Simulation summary

Compound	Symmetry	Case	Functional	Result
Sr2TiRuO6	P4/mmm	-	PBE	density of states within about 0.2 eV of the Fermi level 0.387 states/eV per atom
SrCaCu2O4	P4/mmm	-0.5% biaxial strain in the (001) plane	MACE-MPA-0 (machine-learned potential)	energy relative to the unstrained cell 0.719 meV/atom; mean in-plane stress, positive in tension -1.808 GPa
zircon VLuO4	-	ε = +4.5% along [001], all other strain components zero	PET-OMat-S (machine-learned potential)	energy relative to the unstrained cell 21.23 meV/atom; uniaxial stress, positive in tension 10.75 GPa
AlInScN3	#156	-	r2SCAN	volume 10.8 Å³ per atom